First-principles data

compound	case	method	remark	result
Mn at the Σ5 (310)[001] symmetric tilt boundary in body-centred cubic Mo	replacing Mo, 1.27 solute atoms per nm²	LDA + Landauer transport	the same calculation in r2SCAN missed its lab check on pure metals' clean boundaries; the functionals differ widely on the added resistance; what a magnetic solute adds depends strongly on the functional; the functionals differ on the solute's moment; may not be converged	segregation-induced change in GB specific resistance 0.033 fΩ m²; specific resistance 0.663 fΩ m²; average probability of electron reflection 45.9 %; area-normalized Landauer conductance 0.6923 ×10¹⁵ S/m²
S at the interface of a Σ13 (320)[001] symmetric tilt bicrystal of fcc Cu	replacing Cu, 4.34 solute atoms per nm²	r²SCAN + Landauer transport	this method missed its lab check on pure metals' clean boundaries; the solute changed the boundary's structure; may not be converged	segregation-induced change in GB specific resistance 0.589 fΩ m²; specific resistance 0.706 fΩ m²; average probability of electron reflection 45.1 %; area-normalized Landauer conductance 0.6396 ×10¹⁵ S/m²
O interstitial at the 53° asymmetric GB (12 -10 -2 3)/(-4 -6 10 13) in hcp Ru	MLIP stability rank 47/161 (rank 1 most stable), solute coverage 0.77 atoms/nm²	r²SCAN + Landauer transport	this method missed its lab check on pure metals' clean boundaries	segregation-induced change in GB specific resistance 0.050 fΩ m²; specific resistance 0.837 fΩ m²; mean grain-boundary reflection probability for electrons from the (12 -10 -2 3) grain 53.5 %; mean grain-boundary reflection probability for electrons from the (-4 -6 10 13) grain 60.5 %; area-normalized Landauer conductance 0.6812 ×10¹⁵ S/m²